Within r²SCAN and r²SCAN+rVV10, Sr₂OTe [P4/nmm, No. 129] is found to have an electronic part of the relative permittivity (εel) of 4.77, a lattice contribution to the static dielectric constant of 7.26, a RI of 2.18, a refractive index anisotropy (Δn) of 0.084, a sub-gap reflectivity R of 0.138 and a clamped-ion polarisability of 14.2 Å³ per formula unit.